With RPBE, we obtain for NO(ads) on TiN(111) with oxygen termination (1 ML, next nitrogen sites) and an H:O ratio of 1:3 in the terminating layer, H being bound to O (coverage 1.08 per nm², intact) (remark: not checked against measurements; an idealized termination; a bond of the surface opens) an energy of adsorption, negative when adsorption is favorable of -1.70 eV.
With ωB97M-V//r2SCAN+rVV10, we obtain for α-cristobalite SiO2(101) with 4.9 Si-CH3 per nm² and adsorbed C2H6 (coverage 0.61 per nm², intact) (remark: not checked against measurements) an energy of adsorption, negative when adsorption is favorable of -0.22 eV.